Relaxed structures from a DFT study of these cases:
- bis(acetylacetonato)dicarbonylruthenium adsorbed on a full inhibitor layer of aniline (bound by aniline → C6H6N* + ½ H2; 5.4 per nm²) on bare Cu(111)
- the reaction [C6H6N]* + Ru(acac)2(CO)2 → acac* + [C6H6N]Ru(acac)(CO)2 (Ru(acac)2(CO)2 = bis(acetylacetonato)dicarbonylruthenium) at a full inhibitor layer of aniline (bound by aniline → C6H6N* + ½ H2; 5.4 per nm²) on bare Cu(111)
- bis(acetylacetonato)dicarbonylruthenium adsorbed on a full inhibitor layer of aniline (bound by aniline → C6H6N* + ½ H2; 5.4 per nm²), less one molecule per cell, on bare Cu(111)
- the reaction Ru(acac)2(CO)2 → Ru(acac)(CO)2* + acac* (Ru(acac)2(CO)2 = bis(acetylacetonato)dicarbonylruthenium) at a full inhibitor layer of aniline (bound by aniline → C6H6N* + ½ H2; 5.4 per nm²), less one molecule per cell, on bare Cu(111)
- the reaction [C6H6N]* + Ru(acac)2(CO)2 → acac* + [C6H6N]Ru(acac)(CO)2 (Ru(acac)2(CO)2 = bis(acetylacetonato)dicarbonylruthenium) at a full inhibitor layer of aniline (bound by aniline → C6H6N* + ½ H2; 5.4 per nm²), less one molecule per cell, on bare Cu(111)

They can include metastable forms and reference structures, such as a clean host or a free molecule. Learned potentials proposed many of the starting structures, and made any amorphous part.

A slab (C54Cu108H56N7O6Ru), relaxed in r2SCAN+rVV10 with the first 54 atoms held:
232
Lattice="13.0813 0 0 -6.5407 11.3288 0 0 0 32.5" pbc="T T F"
Cu 2.907 0 6
Cu 7.267 0 6
Cu 11.628 0 6
Cu 0.727 1.259 6
Cu 5.087 1.259 6
Cu 9.448 1.259 6
Cu -1.454 2.518 6
Cu 2.907 2.518 6
Cu 7.267 2.518 6
Cu 0.727 3.776 6
Cu 5.087 3.776 6
Cu 9.448 3.776 6
Cu -1.454 5.035 6
Cu 2.907 5.035 6
Cu 7.267 5.035 6
Cu -3.634 6.294 6
Cu 0.727 6.294 6
Cu 5.087 6.294 6
Cu -1.454 7.553 6
Cu 2.907 7.553 6
Cu 7.267 7.553 6
Cu -3.634 8.811 6
Cu 0.727 8.811 6
Cu 5.087 8.811 6
Cu -5.814 10.07 6
Cu -1.453 10.07 6
Cu 2.907 10.07 6
Cu 1.454 0 8.056
Cu 5.814 0 8.056
Cu 10.174 0 8.056
Cu -0.727 1.259 8.056
Cu 3.634 1.259 8.056
Cu 7.994 1.259 8.056
Cu 1.454 2.518 8.056
Cu 5.814 2.518 8.056
Cu 10.174 2.518 8.056
Cu -0.727 3.776 8.056
Cu 3.634 3.776 8.056
Cu 7.994 3.776 8.056
Cu -2.907 5.035 8.056
Cu 1.454 5.035 8.056
Cu 5.814 5.035 8.056
Cu -0.727 6.294 8.056
Cu 3.634 6.294 8.056
Cu 7.994 6.294 8.056
Cu -2.907 7.553 8.056
Cu 1.454 7.553 8.056
Cu 5.814 7.553 8.056
Cu -5.087 8.811 8.056
Cu -0.727 8.811 8.056
Cu 3.634 8.811 8.056
Cu -2.907 10.07 8.056
Cu 1.454 10.07 8.056
Cu 5.814 10.07 8.056
Cu 6.537 1.206 10.101
Cu 10.894 1.225 10.068
Cu 2.172 1.278 10.12
Cu -0.004 2.48 10.102
Cu 4.351 2.497 10.086
Cu 8.712 2.513 10.062
Cu 2.172 3.775 10.104
Cu 6.49 3.752 10.097
Cu 10.903 3.759 10.068
Cu 4.315 5 10.133
Cu 8.73 5.035 10.09
Cu 0.007 5.057 10.086
Cu -2.212 6.29 10.108
Cu 2.186 6.312 10.133
Cu 6.551 6.28 10.09
Cu 4.356 7.535 10.092
Cu -2.183 8.797 10.076
Cu 2.173 8.793 10.108
Cu -0.024 10.049 10.148
Cu 4.387 10.024 10.09
Cu -4.363 10.057 10.112
Cu -6.523 11.314 10.102
Cu -2.226 11.306 10.125
Cu 2.151 11.319 10.071
Cu -4.36 7.558 10.155
Cu 0.029 7.556 10.16
Cu 6.528 8.741 10.175
Cu 7.262 4.939 12.049
Cu 5.108 6.226 12.048
Cu 2.943 10.134 12.01
Cu 5.102 1.213 12.072
Cu 9.453 1.27 12.078
Cu 7.285 2.471 12.062
Cu 11.595 2.485 12.097
Cu 2.949 2.583 12.15
Cu 0.67 3.737 12.056
Cu 9.464 3.733 12.093
Cu -1.479 5.001 12.068
Cu -1.429 7.511 12.078
Cu 7.228 9.996 12.089
Cu 5.083 11.317 12.09
Cu 2.792 0.093 12.17
Cu 0.662 1.267 12.246
Cu 5.116 3.735 12.239
Cu 2.791 5.1 12.18
Cu -3.606 6.257 12.237
Cu 0.692 6.318 12.249
Cu 2.99 7.603 12.176
Cu -3.594 8.82 12.161
Cu -1.496 10.05 12.153
Cu 7.27 0.004 12.252
Cu 7.298 7.414 12.294
Cu 0.794 8.833 12.253
Cu 5.134 8.762 12.292
N 1.784 0.753 13.848
N 3.972 3.288 13.801
N -2.626 9.615 13.765
H -0.462 4.088 13.947
H 8.198 4.114 13.892
N 1.657 5.781 13.893
N 8.495 6.807 13.902
N 3.983 8.213 13.857
N 0.775 10.173 13.865
H 5.33 5.83 14.049
H -5.389 9.475 14.005
H -3.077 10.5 14.002
H 9.541 0.38 14.112
H 3.379 4.069 14.088
H 2.19 1.613 14.209
H 2.276 6.514 14.234
H -1.57 7.148 14.242
H 3.533 9.068 14.183
H -0.146 9.88 14.187
H 6.231 1.856 14.298
H -4.279 7.712 14.251
C 1.173 0.094 14.928
C -0.028 4.316 14.926
C 8.366 4.555 14.882
C -5.677 10.062 14.883
C 4.346 2.638 14.994
C 1.058 5.196 15.016
C 8.488 5.943 15.008
C 5.016 6.279 14.998
C 4.34 7.502 15.016
C -2.249 9.061 14.997
C 1.53 10.414 15.023
C 2.654 11.25 15.041
C 5.539 1.924 15.138
C -1.704 7.78 15.125
H 8.386 2.635 15.818
H -1.484 3.121 15.932
H 6.641 8.344 15.899
H 2.613 3.352 16.033
C 8.46 3.705 15.972
C 6.845 9.404 15.968
C 0.88 0.783 16.113
C 3.522 2.77 16.12
C -0.621 3.767 16.053
H 5.879 4.675 16.121
H -2.837 10.828 16.08
C 9.848 0.233 16.227
H 10.724 0.872 16.194
H 1.082 1.842 16.171
C 5.343 5.614 16.172
C -2.433 9.824 16.162
C 1.529 5.499 16.306
C 8.669 6.45 16.306
C 4.018 8.038 16.271
H 3.527 8.997 16.316
H 0.27 9.19 16.263
C 1.113 9.867 16.251
C 5.89 1.381 16.366
H 2.363 6.181 16.416
C -1.397 7.264 16.374
H -4.302 7.52 16.445
H 6.833 0.862 16.464
H -1.034 6.251 16.452
C 6.577 10.097 17.142
C 0.328 0.127 17.202
C 8.655 4.223 17.248
C 3.865 2.21 17.339
C -0.129 4.061 17.321
C 0.953 4.931 17.433
C 8.749 5.604 17.401
C 5.003 6.156 17.408
C 4.341 7.377 17.445
C -2.084 9.32 17.404
C 1.735 10.216 17.439
C 2.837 11.071 17.44
C 5.056 1.509 17.472
C -1.579 8.029 17.522
H 6.137 9.582 17.988
H 0.115 0.693 18.103
H 8.738 3.561 18.101
H 3.193 2.331 18.182
H -0.597 3.639 18.203
H 5.261 5.629 18.319
H -2.192 9.942 18.283
H 9.873 0.004 18.368
H 5.328 1.055 18.418
H 1.348 5.191 18.408
H 8.909 6.033 18.384
H 4.063 7.827 18.393
H 1.352 9.819 18.372
H -1.328 7.621 18.493
H -4.219 8.748 19.045
H 7.659 1.295 19.061
H -4.235 10.368 19.711
H 6.878 2.672 19.882
C 7.437 1.749 20.026
O 1.033 7.301 20.032
C -4.291 9.313 19.979
H 7.829 9.092 20.44
H 8.388 1.997 20.508
O -2.046 9.538 20.64
C 0.486 8.074 20.683
O 0.408 10.881 20.661
C 6.699 0.777 20.904
C -3.147 8.944 20.879
Ru -0.334 9.325 21.785
C 5.857 1.283 21.902
H 5.738 2.357 21.924
H -4.357 7.568 21.936
C -3.361 7.982 21.875
C -2.431 7.512 22.806
C 5.157 0.554 22.868
O -1.215 7.87 22.932
C 1.179 9.308 22.858
O -1.353 10.62 23.027
O 2.113 9.296 23.523
H 4.195 2.342 23.618
H -2.217 5.591 23.697
H 9.185 6.176 23.672
C 4.286 1.283 23.849
C -2.857 6.469 23.801
H 3.297 0.822 23.86
H -2.71 6.854 24.811
H 4.702 1.168 24.852

A slab (C54Cu108H56N7O6Ru), relaxed in r2SCAN+rVV10 with the first 54 atoms held:
232
Lattice="13.0813 0 0 -6.5407 11.3288 0 0 0 32.5" pbc="T T F"
Cu 2.907 0 6
Cu 7.267 0 6
Cu 11.628 0 6
Cu 0.727 1.259 6
Cu 5.087 1.259 6
Cu 9.448 1.259 6
Cu -1.454 2.518 6
Cu 2.907 2.518 6
Cu 7.267 2.518 6
Cu 0.727 3.776 6
Cu 5.087 3.776 6
Cu 9.448 3.776 6
Cu -1.454 5.035 6
Cu 2.907 5.035 6
Cu 7.267 5.035 6
Cu -3.634 6.294 6
Cu 0.727 6.294 6
Cu 5.087 6.294 6
Cu -1.454 7.553 6
Cu 2.907 7.553 6
Cu 7.267 7.553 6
Cu -3.634 8.811 6
Cu 0.727 8.811 6
Cu 5.087 8.811 6
Cu -5.814 10.07 6
Cu -1.453 10.07 6
Cu 2.907 10.07 6
Cu 1.454 0 8.056
Cu 5.814 0 8.056
Cu 10.174 0 8.056
Cu -0.727 1.259 8.056
Cu 3.634 1.259 8.056
Cu 7.994 1.259 8.056
Cu 1.454 2.518 8.056
Cu 5.814 2.518 8.056
Cu 10.174 2.518 8.056
Cu -0.727 3.776 8.056
Cu 3.634 3.776 8.056
Cu 7.994 3.776 8.056
Cu -2.907 5.035 8.056
Cu 1.454 5.035 8.056
Cu 5.814 5.035 8.056
Cu -0.727 6.294 8.056
Cu 3.634 6.294 8.056
Cu 7.994 6.294 8.056
Cu -2.907 7.553 8.056
Cu 1.454 7.553 8.056
Cu 5.814 7.553 8.056
Cu -5.087 8.811 8.056
Cu -0.727 8.811 8.056
Cu 3.634 8.811 8.056
Cu -2.907 10.07 8.056
Cu 1.454 10.07 8.056
Cu 5.814 10.07 8.056
Cu 6.538 1.206 10.101
Cu 10.894 1.226 10.068
Cu 2.172 1.278 10.12
Cu -0.004 2.48 10.102
Cu 4.351 2.497 10.087
Cu 8.712 2.513 10.062
Cu 2.172 3.775 10.104
Cu 6.491 3.752 10.098
Cu 10.904 3.759 10.068
Cu 4.316 5 10.132
Cu 8.73 5.035 10.09
Cu 0.008 5.057 10.086
Cu -2.212 6.29 10.108
Cu 2.186 6.312 10.133
Cu 6.551 6.28 10.09
Cu 4.356 7.535 10.091
Cu -2.182 8.797 10.076
Cu 2.173 8.793 10.109
Cu -0.024 10.049 10.149
Cu 4.387 10.023 10.09
Cu -4.363 10.057 10.112
Cu -6.523 11.314 10.101
Cu -2.226 11.307 10.125
Cu 2.151 11.319 10.071
Cu -4.359 7.558 10.155
Cu 0.029 7.556 10.16
Cu 6.527 8.741 10.175
Cu 7.263 4.94 12.05
Cu 5.108 6.226 12.048
Cu 2.942 10.135 12.01
Cu 5.102 1.213 12.072
Cu 9.453 1.269 12.079
Cu 7.285 2.471 12.063
Cu 11.595 2.485 12.098
Cu 0.67 3.736 12.057
Cu 9.464 3.733 12.092
Cu -1.479 5.001 12.067
Cu -1.429 7.511 12.077
Cu 7.229 9.996 12.088
Cu 5.084 11.316 12.089
Cu 2.791 0.093 12.17
Cu 0.662 1.267 12.246
Cu 2.95 2.583 12.15
Cu 5.116 3.736 12.24
Cu 2.791 5.1 12.179
Cu -3.605 6.257 12.236
Cu 0.692 6.318 12.249
Cu 2.99 7.602 12.176
Cu -3.594 8.82 12.161
Cu -1.495 10.05 12.153
Cu 7.27 0.004 12.254
Cu 7.298 7.415 12.292
Cu 0.794 8.833 12.254
Cu 5.134 8.762 12.292
N 1.783 0.756 13.847
N 3.974 3.287 13.804
N -2.625 9.616 13.764
H -0.488 4.116 13.947
H 8.213 4.114 13.898
N 1.654 5.78 13.893
N 8.497 6.808 13.901
N 3.982 8.214 13.855
N 0.773 10.172 13.867
H 5.337 5.834 14.049
H -5.391 9.479 14.013
H -3.077 10.501 13.999
H 9.537 0.382 14.117
H 3.378 4.065 14.092
H 2.19 1.616 14.207
H 2.277 6.508 14.235
H -4.279 7.715 14.247
H 3.531 9.067 14.182
H -0.148 9.879 14.189
H 6.243 1.872 14.291
H -1.563 7.152 14.254
C 1.169 0.101 14.928
C -0.047 4.331 14.925
C 8.376 4.559 14.887
C -5.68 10.068 14.888
C 4.354 2.638 14.995
C 1.051 5.197 15.016
C 8.491 5.948 15.009
C 5.019 6.281 14.997
C 4.339 7.503 15.014
C -2.248 9.067 14.999
C 1.527 10.412 15.025
C 2.651 11.25 15.045
C 5.552 1.931 15.133
C -1.703 7.786 15.134
H 8.405 2.643 15.83
H -1.516 3.151 15.931
H 6.633 8.355 15.91
H 2.622 3.341 16.042
C 8.473 3.714 15.981
C 6.837 9.416 15.974
C 0.871 0.795 16.109
C 3.533 2.763 16.124
C -0.643 3.784 16.052
H 5.887 4.681 16.121
H -2.838 10.839 16.072
C 9.842 0.233 16.233
H 10.716 0.875 16.203
H 1.071 1.855 16.162
C 5.347 5.618 16.171
C -2.436 9.835 16.161
C 1.531 5.487 16.305
C 8.666 6.46 16.306
C 4.012 8.037 16.269
H 3.517 8.993 16.313
H 0.268 9.185 16.262
C 1.11 9.862 16.251
C 5.911 1.386 16.359
H 2.375 6.156 16.416
C -1.401 7.276 16.387
H -4.311 7.531 16.441
H 6.858 0.874 16.452
H -1.037 6.264 16.47
C 6.564 10.114 17.144
C 0.314 0.144 17.198
C 3.885 2.201 17.34
C -0.144 4.067 17.32
C 8.663 4.237 17.255
C 0.95 4.923 17.431
C 8.749 5.618 17.403
C 5.004 6.159 17.407
C 4.336 7.377 17.443
C -2.094 9.335 17.405
C 1.731 10.209 17.44
C 2.831 11.067 17.445
C 5.08 1.505 17.467
C -1.591 8.044 17.531
H 6.121 9.603 17.99
H 0.098 0.715 18.096
H 8.749 3.578 18.11
H 3.218 2.315 18.189
H -0.615 3.649 18.202
H 5.264 5.633 18.318
H -2.206 9.961 18.281
H 5.356 1.048 18.409
H 1.351 5.174 18.406
H 8.904 6.052 18.386
H 4.055 7.826 18.391
H 1.35 9.807 18.372
H 3.326 11.327 18.374
H -1.347 7.638 18.505
H 7.644 1.368 19.039
H -4.217 8.806 19.029
H -4.293 10.401 19.747
H 6.901 2.753 19.881
C 7.444 1.817 20.01
O 1.006 7.373 20.002
C -4.314 9.336 19.981
H 7.812 9.068 20.428
H 8.407 2.043 20.48
O -2.071 9.598 20.637
O 0.385 10.953 20.631
C 0.467 8.148 20.656
C 6.702 0.851 20.89
C -3.16 8.981 20.874
Ru -0.346 9.398 21.764
C 5.884 1.361 21.907
H 5.788 2.438 21.946
H -4.342 7.578 21.928
C -3.354 8.011 21.865
C -2.417 7.563 22.801
C 1.179 9.377 22.822
C 5.182 0.632 22.872
O -1.208 7.944 22.924
O -1.348 10.697 23.015
O 2.12 9.366 23.477
H 3.287 1.024 23.745
H 4.36 2.441 23.734
H -2.2 5.631 23.665
H 9.211 6.239 23.706
C -2.823 6.516 23.8
C 4.318 1.362 23.86
H -2.633 6.891 24.807
H 4.628 1.098 24.873

A slab (C42Cu108H42N7), relaxed in r2SCAN+rVV10 with the first 54 atoms held:
199
Lattice="13.0813 0 0 -6.5407 11.3288 0 0 0 27.5" pbc="T T F"
Cu 2.907 0 6
Cu 7.267 0 6
Cu 11.628 0 6
Cu 0.727 1.259 6
Cu 5.087 1.259 6
Cu 9.448 1.259 6
Cu -1.454 2.518 6
Cu 2.907 2.518 6
Cu 7.267 2.518 6
Cu 0.727 3.776 6
Cu 5.087 3.776 6
Cu 9.448 3.776 6
Cu -1.454 5.035 6
Cu 2.907 5.035 6
Cu 7.267 5.035 6
Cu -3.634 6.294 6
Cu 0.727 6.294 6
Cu 5.087 6.294 6
Cu -1.454 7.553 6
Cu 2.907 7.553 6
Cu 7.267 7.553 6
Cu -3.634 8.811 6
Cu 0.727 8.811 6
Cu 5.087 8.811 6
Cu -5.814 10.07 6
Cu -1.453 10.07 6
Cu 2.907 10.07 6
Cu 1.454 0 8.055
Cu 5.814 0 8.055
Cu 10.174 0 8.055
Cu -0.727 1.259 8.055
Cu 3.634 1.259 8.055
Cu 7.994 1.259 8.055
Cu 1.454 2.518 8.055
Cu 5.814 2.518 8.055
Cu 10.174 2.518 8.055
Cu -0.727 3.776 8.055
Cu 3.634 3.776 8.055
Cu 7.994 3.776 8.055
Cu -2.907 5.035 8.055
Cu 1.454 5.035 8.055
Cu 5.814 5.035 8.055
Cu -0.727 6.294 8.055
Cu 3.634 6.294 8.055
Cu 7.994 6.294 8.055
Cu -2.907 7.553 8.055
Cu 1.454 7.553 8.055
Cu 5.814 7.553 8.055
Cu -5.087 8.811 8.055
Cu -0.727 8.811 8.055
Cu 3.634 8.811 8.055
Cu -2.907 10.07 8.055
Cu 1.454 10.07 8.055
Cu 5.814 10.07 8.055
Cu 8.691 0 10.075
Cu 6.548 1.214 10.112
Cu 10.91 1.245 10.111
Cu 2.142 1.283 10.116
Cu -0.035 2.496 10.126
Cu 4.344 2.495 10.106
Cu 8.719 2.513 10.065
Cu 6.488 3.745 10.112
Cu 10.913 3.729 10.099
Cu 2.174 3.752 10.091
Cu 0.004 5.032 10.095
Cu 4.34 4.998 10.093
Cu 8.73 5.036 10.096
Cu -2.216 6.278 10.108
Cu 2.173 6.31 10.114
Cu 6.561 6.278 10.094
Cu 0.013 7.523 10.124
Cu 4.354 7.539 10.082
Cu -2.178 8.797 10.092
Cu 2.182 8.798 10.081
Cu -4.363 10.032 10.064
Cu 4.402 10.065 10.124
Cu -2.176 11.3 10.07
Cu 6.54 11.316 10.092
Cu -4.354 7.553 10.167
Cu 6.519 8.738 10.164
Cu -0.013 10.066 10.163
Cu 2.87 0.03 11.986
Cu -1.476 4.993 12.046
Cu 5.107 6.219 12.04
Cu 2.905 10.136 11.999
Cu 5.115 1.2 12.067
Cu 9.436 1.278 12.058
Cu 7.28 2.477 12.087
Cu 0.715 3.739 12.062
Cu 9.454 3.738 12.066
Cu 7.249 4.944 12.068
Cu 2.864 5.058 12.058
Cu -1.43 7.503 12.077
Cu 2.936 7.553 12.149
Cu 0.747 8.787 12.12
Cu 7.282 9.988 12.053
Cu 11.619 0.009 12.185
Cu 0.743 1.221 12.195
Cu 2.901 2.462 12.233
Cu -3.589 8.84 12.183
Cu 5.098 8.752 12.242
Cu -1.465 10.037 12.195
Cu 5.078 3.729 12.273
Cu -3.611 6.264 12.26
Cu 0.709 6.268 12.272
Cu 7.285 7.445 12.305
Cu 0.752 11.309 12.344
N 12.499 0.968 13.69
N 3.847 3.33 13.8
N 3.818 8.322 13.804
N -2.705 9.793 13.795
H -0.886 1.925 13.857
N 8.503 6.926 13.911
H -3.216 10.665 13.949
H 3.162 4.055 14.026
H 8.066 4.257 13.997
N 1.337 5.797 14.044
H 3.247 9.135 14.036
H -1.165 4.796 14.063
H 5.498 6.226 14.244
H -4.261 7.841 14.225
H 6.149 9.676 14.184
N 0.707 10.692 14.181
H 9.541 0.747 14.331
H 2.16 6.297 14.368
H -0.158 10.227 14.439
H 6.178 2.17 14.531
H -1.261 7.601 14.453
C -0.203 0.378 14.891
C 4.162 2.724 15.033
C 8.213 4.731 14.972
C -0.646 4.761 15.028
C 8.438 6.112 15.045
C 4.117 7.705 15.009
C 6.349 10.309 15.047
C 0.656 5.286 15.128
C 5.004 6.628 15.131
C -2.387 9.336 15.079
C 9.218 0.281 15.262
C 5.417 2.177 15.308
C -1.629 8.179 15.302
C 1.464 10.89 15.285
H 2.224 3.132 15.842
H 0.176 2.234 15.915
C 0.127 1.158 16.02
H 8.071 2.866 15.993
H 10.729 3.936 16.008
H -3.413 10.973 16.043
C 3.206 2.735 16.058
C 8.209 3.934 16.105
C -1.335 4.288 16.133
H 2.604 8.797 16.091
C 3.495 8.182 16.195
C -2.841 10.061 16.197
C 8.64 6.658 16.326
C 6.58 9.704 16.294
C 9.983 0.458 16.416
H 10.827 1.137 16.387
H 5.969 5.232 16.426
C 1.238 5.282 16.416
C 5.289 6.073 16.372
H -4.239 7.719 16.42
H 6.694 8.626 16.357
H 2.25 5.657 16.532
C 5.714 1.726 16.587
C -1.351 7.759 16.595
H 0.082 9.892 16.622
C 1.039 10.396 16.56
H -0.771 6.861 16.745
Cu 4.565 9.942 16.745
H 6.702 1.343 16.798
C 0.298 0.578 17.262
C 3.511 2.289 17.332
C -0.744 4.294 17.393
C 8.405 4.489 17.366
C 3.809 7.625 17.445
C 6.752 10.517 17.435
C 0.553 4.793 17.517
C 8.622 5.861 17.459
C 4.726 6.583 17.541
C -2.555 9.634 17.484
C 4.777 1.788 17.611
C -1.81 8.477 17.695
C 1.796 10.559 17.694
C 3.047 11.216 17.65
H 0.49 1.215 18.118
H 2.755 2.342 18.109
H 8.399 3.863 18.25
H -1.291 3.937 18.257
H 3.27 7.971 18.321
H -2.916 10.22 18.324
H 8.794 6.323 18.425
H 6.942 10.063 18.4
H 1.04 4.811 18.487
H 4.973 6.145 18.5
H 10.102 0.16 18.565
H 5.034 1.444 18.606
H 1.423 10.172 18.637
H -1.588 8.135 18.699

A slab (C42Cu108H42N7), relaxed in r2SCAN+rVV10 with the first 54 atoms held:
199
Lattice="13.0813 0 0 -6.5407 11.3288 0 0 0 27.5" pbc="T T F"
Cu 2.907 0 6
Cu 7.267 0 6
Cu 11.628 0 6
Cu 0.727 1.259 6
Cu 5.087 1.259 6
Cu 9.448 1.259 6
Cu -1.454 2.518 6
Cu 2.907 2.518 6
Cu 7.267 2.518 6
Cu 0.727 3.776 6
Cu 5.087 3.776 6
Cu 9.448 3.776 6
Cu -1.454 5.035 6
Cu 2.907 5.035 6
Cu 7.267 5.035 6
Cu -3.634 6.294 6
Cu 0.727 6.294 6
Cu 5.087 6.294 6
Cu -1.454 7.553 6
Cu 2.907 7.553 6
Cu 7.267 7.553 6
Cu -3.634 8.811 6
Cu 0.727 8.811 6
Cu 5.087 8.811 6
Cu -5.814 10.07 6
Cu -1.453 10.07 6
Cu 2.907 10.07 6
Cu 1.454 0 8.055
Cu 5.814 0 8.055
Cu 10.174 0 8.055
Cu -0.727 1.259 8.055
Cu 3.634 1.259 8.055
Cu 7.994 1.259 8.055
Cu 1.454 2.518 8.055
Cu 5.814 2.518 8.055
Cu 10.174 2.518 8.055
Cu -0.727 3.776 8.055
Cu 3.634 3.776 8.055
Cu 7.994 3.776 8.055
Cu -2.907 5.035 8.055
Cu 1.454 5.035 8.055
Cu 5.814 5.035 8.055
Cu -0.727 6.294 8.055
Cu 3.634 6.294 8.055
Cu 7.994 6.294 8.055
Cu -2.907 7.553 8.055
Cu 1.454 7.553 8.055
Cu 5.814 7.553 8.055
Cu -5.087 8.811 8.055
Cu -0.727 8.811 8.055
Cu 3.634 8.811 8.055
Cu -2.907 10.07 8.055
Cu 1.454 10.07 8.055
Cu 5.814 10.07 8.055
Cu 8.691 0.001 10.075
Cu 6.548 1.215 10.113
Cu 10.91 1.244 10.11
Cu 2.144 1.282 10.116
Cu -0.035 2.493 10.121
Cu 4.344 2.494 10.106
Cu 8.718 2.515 10.065
Cu 6.485 3.747 10.111
Cu 10.914 3.728 10.097
Cu 2.176 3.753 10.099
Cu 0.005 5.03 10.09
Cu 4.327 4.996 10.11
Cu 8.729 5.037 10.095
Cu -2.216 6.281 10.104
Cu 2.179 6.305 10.116
Cu 6.558 6.277 10.094
Cu 0.014 7.524 10.119
Cu 4.355 7.538 10.081
Cu -2.178 8.799 10.091
Cu 2.183 8.798 10.08
Cu -4.362 10.033 10.064
Cu 4.403 10.065 10.125
Cu -2.175 11.301 10.07
Cu 6.54 11.314 10.09
Cu -4.355 7.554 10.167
Cu 6.519 8.737 10.163
Cu -0.013 10.068 10.159
Cu 2.874 0.025 11.988
Cu -1.477 5.002 12.039
Cu 5.102 6.217 12.043
Cu 2.907 10.14 12
Cu 5.118 1.2 12.068
Cu 9.438 1.281 12.057
Cu 7.281 2.479 12.087
Cu 0.701 3.727 12.055
Cu 9.457 3.742 12.064
Cu 7.248 4.945 12.066
Cu 2.838 5.056 12.104
Cu -1.429 7.508 12.073
Cu 2.94 7.566 12.142
Cu 0.747 8.794 12.117
Cu 7.285 9.984 12.05
Cu 11.623 0.009 12.186
Cu 0.747 1.216 12.192
Cu 2.904 2.456 12.236
Cu 0.706 6.285 12.247
Cu -3.586 8.839 12.185
Cu 5.099 8.753 12.242
Cu -1.464 10.041 12.195
Cu 5.076 3.728 12.275
Cu -3.609 6.269 12.255
Cu 7.284 7.442 12.303
Cu 0.756 11.313 12.345
N 12.514 0.953 13.696
N 3.877 3.29 13.811
N 3.828 8.313 13.812
N -2.693 9.777 13.801
H -0.867 1.911 13.872
N 8.506 6.933 13.911
H 8.125 4.256 13.984
H -1.042 4.745 14.023
N 1.473 5.732 13.961
H 3.256 9.124 14.048
H -3.206 10.645 13.968
H 3.183 4.002 14.05
H 5.525 6.229 14.233
H -4.271 7.852 14.226
H 6.185 9.656 14.163
N 0.722 10.678 14.178
H 9.568 0.712 14.332
H 2.257 6.285 14.295
H -1.227 7.583 14.412
H -0.147 10.219 14.436
H 6.262 2.252 14.542
C -0.189 0.353 14.891
C 4.212 2.672 15.034
C -0.514 4.719 14.982
C 8.278 4.726 14.96
C 8.472 6.11 15.04
C 4.136 7.693 15.011
C 6.374 10.284 15.034
C 0.795 5.228 15.062
C 5.034 6.624 15.125
C -2.358 9.304 15.074
C 9.237 0.253 15.263
C 5.495 2.196 15.311
C -1.588 8.149 15.273
C 1.478 10.869 15.282
H 2.244 2.944 15.828
H 0.172 2.2 15.936
C 0.127 1.123 16.031
C 3.246 2.604 16.048
H 8.197 2.849 15.966
H -2.225 3.943 15.995
C 8.31 3.919 16.086
C -1.2 4.278 16.103
H 2.617 8.765 16.109
H -3.378 10.921 16.073
C 3.515 8.158 16.203
C -2.8 10.01 16.208
C 1.391 5.236 16.34
C 8.679 6.651 16.322
H 6.703 8.59 16.333
C 6.587 9.669 16.278
C 9.995 0.429 16.42
H 10.841 1.107 16.395
H 6.022 5.231 16.408
H 2.41 5.593 16.441
C 5.333 6.066 16.361
H -4.222 7.716 16.423
C 5.807 1.738 16.585
C -1.285 7.717 16.555
H 0.086 9.883 16.614
C 1.046 10.379 16.556
H -0.692 6.824 16.685
H 6.814 1.411 16.799
Cu 4.579 9.911 16.768
C 0.286 0.534 17.27
C 3.566 2.153 17.317
C 8.509 4.469 17.348
C -0.597 4.301 17.357
C 8.693 5.846 17.45
C 6.739 10.471 17.43
C 0.709 4.778 17.458
C 4.773 6.566 17.536
C 3.844 7.598 17.45
C -2.494 9.569 17.486
C 4.858 1.723 17.599
C -1.736 8.416 17.671
C 1.799 10.537 17.693
C 3.053 11.19 17.654
H 0.466 1.165 18.134
H 2.801 2.141 18.086
H 8.529 3.836 18.228
H -1.142 3.971 18.233
H 3.305 7.933 18.331
H -2.845 10.141 18.337
H 1.209 4.805 18.421
H 8.867 6.304 18.417
H 6.923 10.009 18.392
H 5.029 6.127 18.492
H 10.103 0.136 18.571
H 5.126 1.375 18.59
H 1.421 10.153 18.634
H -1.495 8.064 18.667
